With PBEsol, we obtain for a Va$_{\mathrm{Te}}^{0}$ center in a sheet of molybdenum(IV) telluride (36-atom cell, Te-rich) a formation energy of 2.51 eV. Calculations on Na2Bi2Se3S (space group Imm2) with LDA yield a mean distance from Se to its 6 nearest neighbours of 2.909 Å. With PBEsol, we obtain for Hf6Al2CN (space group C2/m) a formation energy of -0.83 eV/atom. With SevenNet-0 (machine-learned potential), we obtain for a Va$_{\mathrm{O}}^{0}$ center (site 2 of 3) in NaTiSi$_{2}$O$_{6}$ (space group C2/c, no. 15) (40-atom cell, from the pure elements) a formation energy of 5.68 eV.